Calculated properties

HSE06 on r²SCAN geometries predicts that an O atom (bonded to 3 In and 1 Zn; 3.75 Å from the defect) at interstitial H (charge -1; as a hydroxyl; nearest metals Zn at 2.6 Å, Zn at 2.7 Å, Zn at 2.8 Å, In at 2.9 Å and In at 3.3 Å) in InGaZnO4 quenched into the amorphous state at 270 K ps⁻¹ (remark: such values missed their lab check; a learned potential made the glass; metals trap two of the electrons, and in HSE06 such forms are almost never as stable as charge +1; includes a lasting rearrangement of the glass; the sign means little, as η is near 1) has a quadrupole coupling C_Q of ¹⁷O of 2.14 MHz.
optB88-vdW//rev-vdW-DF2 predicts that an adlayer of atomic Br on Mo(321) (1.11 nm² cell) has a mean formation energy per adsorbate (8.1 per nm², against Br2(g)) of -2.60 eV, a mean formation energy per adsorbate (9.0 per nm², against Br2(g)) of -2.42 eV and a mean formation energy per adsorbate (10.8 per nm², against Br2(g)) of -2.15 eV.
r2SCAN predicts that the recoil ejection of H from the surface of (111) face of silicon with one hydrogen atom bonded to each outermost atom (momentum imparted along the outward normal to the topmost atom, H, held to the surface by 1 H-Si bond, 1.15 nm² surface cell at 0 K) has a length of its H-Si bond to the surface (before the kick) of 1.50 Å and a Bader charge of the kicked H (before the kick) of -0.61 e.
r2SCAN gives Cl on O's site next to F on O's site in monoclinic ZrO2 (space group P21/c) (in its lowest form at each charge) (remark: not checked against measurements) a relaxation volume (charge +2, Fermi level at the valence band top) of 1.8 Å³, a relaxation volume (charge +2, Fermi level at the conduction band bottom) of 2.0 Å³, a slope of the formation energy with tensile biaxial strain in the (001) plane (charge +2, Fermi level at the valence band top) of -197 meV/% and a slope of the formation energy with tensile strain under uniaxial stress along [100] (charge +2, Fermi level at the valence band top) of 60 meV/%.
transition-state theory on r²SCAN+rVV10 gives the reaction [C3H9O3Si]* + Hf(NMe2)4 → NMe2* + [C3H9O3Si]Hf(NMe2)3* (Hf(NMe2)4 = tetrakis(dimethylamido)hafnium) at a full inhibitor layer of trimethoxy(phenyl)silane (bound by SiPh(OMe)3 → SiC9H13O3* + ½ H2; 1.3 per nm²) on bare (110) face of tungsten (1.48 nm² surface unit cell, gas-phase pressure of 10 Pa) (remark: not checked against measurements; from a constrained structure, not a true saddle; with estimated vibrations) a log10 of the prefactor of the reaction from the adsorbed state in s⁻¹ (250 °C) of 8.5 and a log10 of the rate constant of the reaction from the adsorbed state in s⁻¹ (250 °C) of -1.3.
r²SCAN on HSE06 geometries gives interstitial Ir in α-quartz SiO2 (space group P3_221, trigonal) (charge +1, spin 1, about C2 symmetry, nucleus: Si with 4 O at 1.59 to 1.67 Å, 2.87 Å from the atom with the most spin, mean of 2 alike) a net spin on the atom (in its Voronoi cell) of 0.000 electrons.
rev-vdW-DF2 gives the surface reaction Ta(CH3O)5* + H* → Ta(CH3O)4* + CH3OH* on the Si-terminated TaSi2(10-12) surface (remark: the saddle is only one stage's, and another may be higher; DFT didn't follow the whole path) a Ta-O distance in the transition state (breaking bond) of 2.08 Å, a O-H distance in the transition state (forming bond) of 1.36 Å, a magnitude of the transition state's imaginary frequency (rigid slab) of 1064 cm-1, a net Bader charge on the adsorbate in the transition state of -0.97 e and a zero-point correction to the forward barrier of -0.05 eV.
scalar-relativistic r²SCAN gives the Ne–Ag pair (neutral atoms, isolated) (lowest state found, φ defined by V(r) = (Z_1Z_2e²/4πε_0r)φ(r)) (remark: not checked against measurements) a screening function (1.1 Å apart) of 0.00827, a screening function (1.2 Å apart) of 0.00574, a screening function (1.3 Å apart) of 0.00394, a screening function (1.4 Å apart) of 0.00270, a screening function (1.5 Å apart) of 0.00185 and a screening function (1.6 Å apart) of 0.00127.